1. Al2 Bi1 La1 O6 (R32, #155): PBEsol calculated widest band gap in the vicinity of the Fermi level 2.701 eV, calculated gap between the highest occupied and lowest unoccupied levels 2.701 eV
2. orthorhombic InS, (010) surface, 10.7 Å slab: r2SCAN surface energy per unit area 0.95 J m-2